α-cristobalite SiO2(101) with 4.9 Si-H per nm², etch step (*O)3SiH + HF(g) + HF(g) → (*O)2SiHF + *OH + HF(g) (HF breaking the Si-O back bond, with a second HF as the proton's relay), 1.63 nm² cell by r²SCAN+rVV10 (remark: not checked against measurements) -> co-adsorption energy of the two reactant molecules (negative if bound) -0.78 eV, ΣE(isolated products) − ΣE(isolated reactants) 0.02 eV, energy of the separated products relative to the separated reactants for the best site found -0.46 eV, reaction energy ΔEr (free reactants to adsorbed products, desorption excluded) -0.34 eV